Computed values

## Sc₂Se₃ (space group C2/c), V_Se⁰ (site 2 of 2), 30-atom supercell
r²SCAN results
remark: doubtful: the moment doesn't fit the electron count, so bands are partly filled on this k-mesh
net spin magnetic moment per cell: 1.081 Bohr magnetons
maximum atom-resolved spin moment: 0.128 Bohr magnetons

## YScAs₂O₈ (space group I4̄m2), Hᵢ⁰, 36-atom supercell
LDA results
net spin magnetic moment per cell: 1 Bohr magnetons
maximum atom-resolved spin moment: 0.232 Bohr magnetons

## NbOBrI₂ (space group C2), Sn_Nb, 16.7% Sn doping
r2SCAN+rVV10 results
remark: doubtful
net spin magnetic moment per cell: 0.236 Bohr magnetons
maximum atom-resolved spin moment: 0.035 Bohr magnetons

## MnZnTi₂O₆ (space group R3), In_Zn, substitution level 1/4
optPBE-vdW results
net spin magnetic moment per cell: 19 Bohr magnetons
maximum atom-resolved spin moment: 4.304 Bohr magnetons

## CsYZnTe₃ (space group Cmcm), Ni_Zn, substitution level 1/6
mBEEF results
net spin magnetic moment per cell: 2 Bohr magnetons
maximum atom-resolved spin moment: 1.163 Bohr magnetons

## Sc₂InAl₂N₅ (space group I4mm), Ti_Sc (site 2 of 2), substitution level 1/10
r²SCAN results
remark: doubtful
net spin magnetic moment per cell: 0.331 Bohr magnetons
maximum atom-resolved spin moment: 0.160 Bohr magnetons

## AlB4N5 (space group Imm2), C substituting for N (next to 3 B), 1 in 25
r²SCAN results
net spin magnetic moment per cell: 1 Bohr magnetons
maximum atom-resolved spin moment: 0.310 Bohr magnetons

## RbK2SbBr6 (space group R3), O substituting for Br (site 2 of 2), 1 in 18
r²SCAN results
net spin magnetic moment per cell: 1.001 Bohr magnetons
maximum atom-resolved spin moment: 0.211 Bohr magnetons

## Cs₃CuF₆ (space group P1̄), Cl_F (site 3 of 3), substitution level 1/18
r²SCAN results
net spin magnetic moment per cell: 6 Bohr magnetons
maximum atom-resolved spin moment: 1.143 Bohr magnetons

## Y₂Sc₂GaN₅ (space group R3m), C_N (next to 3 Ga and 3 Y), substitution level 1/15
PBEsol results
net spin magnetic moment per cell: 0.960 Bohr magnetons
maximum atom-resolved spin moment: 0.369 Bohr magnetons

## PuPt5 (space group F-43m), Au substituting for Pt (6-fold site), 1 in 20
BEEF-vdW results
remark: not the ground state; doubtful
net spin magnetic moment per cell: 16.54 Bohr magnetons

## MgAu₂O₄ (space group C2/c), Mg_Au⁰, 28-atom supercell
DD-r2SCANH results
remark: doubtful
net spin magnetic moment per cell: 0.250 Bohr magnetons
maximum atom-resolved spin moment: 0.053 Bohr magnetons

## In₅AlAs₂Sb₄ (space group Pm), Hf_In (site 1 of 5), substitution level 1/10
PBEsol results
remark: doubtful
net spin magnetic moment per cell: 0.495 Bohr magnetons
maximum atom-resolved spin moment: 0.179 Bohr magnetons

## rock-salt GaN (space group Fm3̄m), Mo_Ga, substitution level 1/27
PBEsol results
remark: doubtful: the moment doesn't fit the electron count, so bands are partly filled on this k-mesh
net spin magnetic moment per cell: 2.556 Bohr magnetons
maximum atom-resolved spin moment: 1.505 Bohr magnetons

## wurtzite-derived MgGeN₂, Pd_Ge, substitution level 1/8
rSCAN results
net spin magnetic moment per cell: 2 Bohr magnetons
maximum atom-resolved spin moment: 0.800 Bohr magnetons

## K₃ReH₆ (space group Fm3̄m), Sr_K (6-fold site), substitution level 1/12
r²SCAN results
net spin magnetic moment per cell: 7 Bohr magnetons
maximum atom-resolved spin moment: 1.869 Bohr magnetons

## US₂O₉ (space group P1̄), N_O (site 2 of 9), 2.78% N doping
PBEsol results
net spin magnetic moment per cell: 1 Bohr magnetons

## InAl₂P₃ (space group R3), Ge_Al (site 1 of 2), substitution level 1/16
PBEsol results
remark: doubtful
net spin magnetic moment per cell: 0.243 Bohr magnetons
maximum atom-resolved spin moment: 0.029 Bohr magnetons

## Mg₂SiO₄ (space group Cmc2₁), B_Si, substitution level 1/6
r²SCAN results
net spin magnetic moment per cell: 1 Bohr magnetons
maximum atom-resolved spin moment: 0.597 Bohr magnetons

## Ba₃SeO₆ (space group R3̄), Cs_Ba (6-fold site), substitution level 1/9
mBEEF results
net spin magnetic moment per cell: 1 Bohr magnetons
maximum atom-resolved spin moment: 0.087 Bohr magnetons

## Mn₃SnC (space group Pm3̄m), Cl_C, substitution level 1/7
HSE03 results
net spin magnetic moment per cell: 65.4 Bohr magnetons
maximum atom-resolved spin moment: 3.054 Bohr magnetons

## Cs2SbOF5 (space group I4mm), neutral F vacancy (3-fold site), 36-atom cell
LDA results
net spin magnetic moment per cell: 1 Bohr magnetons
maximum atom-resolved spin moment: 0.449 Bohr magnetons

## bridgmanite (MgSiO3) (space group Pnma), Ga substituting for Mg, 1 in 8
r2SCAN+rVV10 results
net spin magnetic moment per cell: 1 Bohr magnetons
maximum atom-resolved spin moment: 0.295 Bohr magnetons

## VPt₁₄Ni (space group P4/mmm), Vac_Pt⁰ (site 2 of 5), 32-atom supercell
PBEsol results
remark: doubtful
net spin magnetic moment per cell: 2.365 Bohr magnetons

## tetragonal SrTiO3 (space group I4/mcm), Sb substituting for Ti, 1 in 8
PBEsol results
remark: doubtful
net spin magnetic moment per cell: 0.266 Bohr magnetons
maximum atom-resolved spin moment: 0.048 Bohr magnetons

## Cu2As2O7 (space group C2/c), N substituting for O (site 1 of 4), 1 in 28
r2SCAN+D3(BJ)-ATM results
remark: not the ground state
net spin magnetic moment per cell: 9 Bohr magnetons
maximum atom-resolved spin moment: 0.804 Bohr magnetons

## stannite-type Cu₂CdSnTe₄, W_Cd, substitution level 1/4
r2SCAN+rVV10 results
remark: doubtful: the moment doesn't fit the electron count, so bands are partly filled on this k-mesh
net spin magnetic moment per cell: 1.256 Bohr magnetons
maximum atom-resolved spin moment: 0.820 Bohr magnetons

## rock-salt SrO (space group Fm-3m), Si substituting for O, 1 in 16
r²SCAN results
net spin magnetic moment per cell: 1.996 Bohr magnetons
maximum atom-resolved spin moment: 0.488 Bohr magnetons

## tetragonal SrHfO₃, Sc_Sr, substitution level 1/6
PBEsol results
net spin magnetic moment per cell: 0.938 Bohr magnetons
maximum atom-resolved spin moment: 0.542 Bohr magnetons

## CaCrP₂O₇ (space group P1̄), Ca_Cr⁰, 44-atom supercell
PBEsol results
remark: not the ground state
net spin magnetic moment per cell: 12 Bohr magnetons
maximum atom-resolved spin moment: 3.187 Bohr magnetons

## Y₃MoO₆ (space group R3̄), Ti_Y, 16.7% Ti doping
LAK results
remark: doubtful
net spin magnetic moment per cell: 5 Bohr magnetons
maximum atom-resolved spin moment: 2.460 Bohr magnetons

## HCuTlSeO₅ (space group P2₁/m), Pb_Tl, substitution level 1/4
BEEF-vdW results
remark: not the ground state
net spin magnetic moment per cell: 3.001 Bohr magnetons
maximum atom-resolved spin moment: 0.566 Bohr magnetons